Simulation summary

| Compound | Symmetry | System | Method | Remark | Result |
|---|---|---|---|---|---|
| GeSe | - | atomically thin sheet | GGA-PBE | - | mean nearest-neighbor separation 2.540 Å; z_max − z_min of the atomic positions 2.599 Å; unit cell dimension a 3.976 Å; b 4.283 Å; mean distance d_avg of the 3 nearest atoms from the Se site 2.620 Å |
| Ge₂N₂O | Cmc2₁, no. 36 | uniaxially strained by -1% along [001] | LDA+SOC | - | conduction-band effective mass 0.32 mₑ |
| NbGeO4 | Cmmm | - | r²SCAN | - | density of states within about 0.2 eV of the Fermi energy 0.223 states/eV per atom |
| V4Mn2O9F3 | Amm2 | - | PBE+U | - | largest on-site spin moment 3.960 μ_B |
| PbFeO₂ | P4/mmm, no. 123 | - | PET-OMat-S (machine-learned potential) | - | mean atomic volume 15.0 Å^3/atom |
| GeSe₂ | - | atomically thin sheet, +3.2% in-plane biaxial strain | revTPSS | - | ionization energy 5.96 eV |
| SnSiO4 | Cmmm | - | AM05 | doubtful: it includes the strain energy of another functional's geometry | E_form -2.03 eV per atom |
| MgPbSSe | R3m, no. 160 | - | revPBE | - | harmonic average of the effective mass of holes over crystal directions 0.316 mₑ |
| HgSbS2 | P3m1 | on the lattice of HgSbSe2 | RPBE | doubtful | density of states within about 0.2 eV of the Fermi energy 0.719 states/eV per atom; ⟨vF⟩ 2.065 10⁵ m/s |
| MgCdZnO3 | P3m1 | +1% biaxial strain in the (11-20) plane | GGA-PBEsol | doubtful | average ε∞ 5.143; directionally averaged long-wavelength refractive index 2.268 |
| CdF₂ | - | atomically thin sheet | GGA-PBE | - | CBM depth below vacuum 4.98 eV |
| La₂Pd₃IrGe₄ | P4mm, no. 99 | - | AM05 | doubtful: it includes the strain energy of another functional's geometry | E_form -0.84 eV per atom |
| Pb₂HfSnO₆ | P4/mmm, no. 123 | fixed Pb₂TiSnO₆ cell | GGA-PBEsol | doubtful | conduction-band effective mass 0.26 mₑ |
| MgH₄ZnO₄ | P2/m, no. 10 | (100) plane strained biaxially by +2.4%, remaining dimensions unchanged | PBE+D3(BJ) | without LO-TO splitting | ω_max(Γ) 3712 cm-1 |
| LuBiAl₂O₆ | R3, no. 146 | (0001) in-plane biaxial strain of -1.2% | GGA-PBEsol | - | harmonic average of the effective mass of holes over crystal directions 1.604 mₑ |
| ordered Ge₀.₅Si₂.₅N₄ | Pm, no. 6 | (001) in-plane biaxial strain of +1.5% | GGA-PBE | - | mean atomic volume 11.2 Å^3/atom |